Task: estimate the r²SCAN+rVV10 result for wurtzite Al$_{0.75}$Sc$_{0.25}$N doped with 16.7% Y on the cation sites ((0001) film at -2% biaxial strain, one quasi-random Al28Sc12Y8N48 cell).
Answer: N effective coordination number 3.6 and mean bond length at N sites 1.958 Å